* Ga3RuCa2 [R-3m]: DFT (r2SCAN) average volume per atom 18.9 Å3/atom
* Al2In2N3As [Pm]: PET-MAD-S 1.6 (machine-learned potential) average volume per atom 15.2 Å3/atom
* La2H2ClI3 [P3m1], keeping the Y2H2ClI3 lattice: r²SCAN+D3(BJ) (remark: without LO-TO splitting) maximum zone-center phonon frequency (no LO-TO splitting) 1195 1/cm
* Hg2Rh3Sb [P-3m1]: vdW-DF-cx (remark: doubtful: it includes the strain energy of another functional's geometry) ΔH_f -0.06 eV/atom